First-principles data

| compound | symmetry | functional | share of the lattice thermal conductivity that is tunnelling between modes at 300 K by the Boltzmann equation in r2SCAN+U [%] | mean width of the phonons, as a share of their frequency, at 300 K by the Boltzmann equation in r2SCAN+U [%] |
|---|---|---|---|---|
| LaNiO2(O2) | P-1 | Boltzmann equation in r²SCAN+U | 2.73 | 2.53 |